First-principles data

[SevenNet-l3i5 (machine-learned potential)] AuCa2Pd3Si4 (space group #115), neutral Pd vacancy (site 1 of 3), 40-atom host supercell, chemical potentials taken from the elemental phases: E_f = 1.9 eV
[vdW-DF-cx] Al3Co2Ru (space group #123), substitutional Pt on the Ru site, 1 out of 4: electronic density of states near the Fermi level (within about 0.4 eV) = 0.444 states/eV per atom
[TPSS] AgPbS4SnY (space group #10) (remark: doubtful: it includes the strain energy of another functional's geometry): mixing enthalpy with respect to P2/m YAgSn2S4 and P2/m YAgPb2S4 = -7.433 meV per atom
[PET-MAD-S 1.6 (machine-learned potential)] Ag2CaF8Ge (space group #65): average volume per atom = 16 Å^3/atom
[PBEsol] NiRh(100) slab (space group #141), film 5.4 angstroms in thickness (remark: doubtful): magnetic moment per atom = 0.4 μ_B/atom
[HSE06] Pb3SeZr5 (space group #193), substitutional S on the Se site, 1 out of 4: electronic density of states near the Fermi level (within about 0.4 eV) = 0.370 states/eV per atom
[r2SCAN+D3(BJ)] GeNbTe4 (space group #36), ultrathin sheet, 2 layers thick: electronic density of states near the Fermi level (within about 0.2 eV) = 0.387 states/eV per atom
[PET-MAD-S 1.6 (machine-learned potential)] Ti4MoN4 (space group I4/m), (100) surface, 13.2 Å film: E_surf = 2.5 J m-2